DFT results

NbW2MoSi8 [No. 65], (010) surface, film thickness 7.9 Å / PBE / work function φ: 4.46 eV
InGaAl2Se2S4 [No. 6] / HSE06 (remark: doubtful: it includes the strain energy of another functional's geometry) / excess enthalpy over a mechanical mixture of Pm InGaAl2Se6 and Pm InGaAl2S6: 9.310 meV/atom